With LDA, we obtain for tetragonal LaHgGa2Al4 [P4/mmm] an electronic DOS in a window of about ±0.2 eV centered on the Fermi energy of 0.339 states/eV per atom. Calculations on La3CuN3 [P4/mmm] with vdW-DF-C09 yield an electronic DOS in a window of about ±0.2 eV centered on the Fermi energy of 0.218 states/eV per atom.